Computed values

crystal & symmetry & system & functional & remark & result \\
\hline
NiGaO3 & P63/mmc & - & GGA-PBEsol & - & density of states within about 0.2 eV of the Fermi energy 0.254 states/eV per atom; degree of spin polarisation around E$_F$ 99.15 %; largest local magnetic moment (spin contribution) 0.767 μ_B \\
Pd$_3$Si & #221 & at the lattice parameters of Ni$_3$Si & HSE06 hybrid DFT & without LO-TO splitting & highest optical phonon frequency at Γ 446 1/cm \\
η-AuSn$_4$ & #68 & under uniaxial strain of +0.8% in the [001] direction & HSE06 hybrid DFT & - & calculated electronic band gap 0.0 eV \\
Sc2RuCo & P4/mmm & - & SevenNet-0 (machine-learned potential) & - & elastic stiffness c44 25.93 GPa; ν$_H$ 0.400; longitudinal sound velocity v$_l$ (polycrystalline) 5.468 km s⁻¹; transverse acoustic velocity v$_T$ in polycrystalline form 2.232 km s⁻¹; θ$_D$ from elastic constants 298.6 K \\
Ga$_4$P$_3$N & #8 & - & HSE06 hybrid DFT & - & calculated electronic band gap 0.3 eV \\
ZnInAl & #129 & - & r2SCAN meta-GGA & - & cell length a 4.014 Å; lattice parameter c 7.062 Å; mass per unit volume 6.047 g/cm³; mean NN distance 2.697 Å; mean In–neighbor distance (13 nearest neighbors) 3.181 Å \\
FeCoAl2 & Fm-3m & at 15 GPa & DFT-LDA & - & density of states within about 0.2 eV of the Fermi energy 0.823 states/eV per atom; mean magnitude of the group velocity on the Fermi surface 3.131 10⁵ m/s \\
YCoIn2 & Cmcm & - & r2SCAN meta-GGA & - & average volume per atom 20 Å3/atom \\
Fe$_2$Co$_3$Ge & #164 & - & HSE06 hybrid DFT & without LO-TO splitting & highest optical phonon frequency at Γ 267 1/cm \\
MnSi$_2$ & #123 & - & HSE06 hybrid DFT & - & net spin moment 0.3 μ_B/atom \\
SrPdAuSi$_2$ & #119 & - & vdW-DF2 & - & average volume per atom 21 Å3/atom \\
MgPtCuPb & F-43m & - & MS2 & - & calculated electronic band gap 0.0 eV \\
In4AlP4Sb & Imm2 & +0.75% uniaxial strain along [010] & r2SCAN meta-GGA & - & lowest optical phonon frequency at Γ (imaginary shown as negative) 39.50 1/cm \\
C$_2$Cl$_4$S$_2$ & #14 & pressure: 1.5 GPa & GW (G0W0@HSE06) & - & calculated electronic band gap 5.6 eV \\
Cd$_5$STe$_4$ & #160 & uniaxial ε_[1-100] = +1.6%, ε$_⊥$ = 0 & HSE06 hybrid DFT & - & mean NN distance 2.761 Å; shortest Cd–neighbor distance in the first coordination shell 2.555 Å; first-shell Cd bond distance (max.) 2.847 Å \\
SrCaAu$_2$Ga$_2$ & #164 & - & MACE-MPA-0 (machine-learned potential) & - & ΔE$_f$ -0.7 eV atom⁻¹ \\
Hf$_2$ZnN & #194 & - & r2SCAN meta-GGA & - & lowest optical phonon frequency at Γ (imaginary shown as negative) 47.95 1/cm \\
Mg$_3$ZnGe$_2$O$_8$ & #166 & - & r2SCAN meta-GGA & - & average volume per atom 10 Å3/atom \\
LiIrS$_2$ & #164 & - & GGA-PBEsol & doubtful & ε$_s$ 16 \\
half-Heusler NaMgP & - & - & AM05 & - & ΔE$_f$ -0.5 eV atom⁻¹ \\
Au$_4$Ag$_2$ZnCd & #139 & under uniaxial strain of +3% in the [110] direction & r2SCAN meta-GGA & - & lowest optical phonon frequency at Γ (imaginary shown as negative) 49.38 1/cm \\
Cd$_3$Zn$_2$Se$_2$Te$_3$ & #160 & (0001) in-plane biaxial strain of -0.75% & GGA-PBEsol & - & lowest optical phonon frequency at Γ (imaginary shown as negative) 23.54 1/cm \\
ErCoAg & #74 & - & HSE12 & - & calculated electronic band gap 0.0 eV \\
BaHfV$_2$O$_8$ & #164 & (10-10) in-plane biaxial strain of +2% & r2SCAN meta-GGA & - & average volume per atom 17 Å3/atom \\
AuAgO$_2$ & #53 & - & GGA-PBEsol & - & mass per unit volume 9.621 g/cm³; mean NN distance 2.076 Å; cell length a 5.354 Å; length of lattice vector b 5.232 Å; lattice parameter c 4.151 Å; average Au-site bond length (4 nearest neighbors) 2.004 Å \\
HfTaIr$_4$Zn$_2$ & #123 & - & optB88-vdW & doubtful: it includes the strain energy of another functional's geometry & ΔE$_f$ -0.6 eV atom⁻¹ \\
Ge$_2$BiSbTe$_5$ & #8 & - & HSE06 hybrid DFT & - & ΔE$_f$ -0.1 eV atom⁻¹ \\
ScZnGaGe & #47 & - & MACE-MPA-0 (machine-learned potential) & - & bulk modulus K 82 GPa \\
Sc$_6$InN$_7$ & #148 & - & optB86b-vdW & - & average volume per atom 12 Å3/atom \\
MgZnO2 & Cmmm & - & r2SCAN meta-GGA & - & lattice thermal conductivity (κ$_{xx}$ + κ$_{yy}$ + κ$_{zz}$)/3 at 300 K 28.43 W/m·K; average κ$_L$ at 300 K (isotopically pure) 30.16 W/m·K \\
MnNiIrPt & Pmmm & - & HSE06 hybrid DFT & - & calculated electronic band gap 0.0 eV \\
Sn$_9$C & #160 & - & GGA-PBEsol & - & density of states within about 0.2 eV of the Fermi energy 0.234 states/eV per atom \\